Computed values

According to GGA-PBEsol, the band of the bend of OH bonded to Ge (the higher in wavenumber of 2 such; one mode per cell) at the reacting site after the step Ge-O-H* + Hf(NMe2)4 → Ge-O-Hf(NMe2)3* + HNMe2 (earlier: GeCl4 binds at O-H and loses Cl as HCl, then H2O replaces the grafted group's Cl with OH, releasing HCl (three times)) on Q³ α-cristobalite SiO2(101) surface (4.9 SiOH nm⁻²) (computational cell 1.6 nm² in area) (remark: such values missed their lab check in r2SCAN+rVV10; the product may have lower forms) has a vibrational frequency in the harmonic approximation of 1342 cm-1.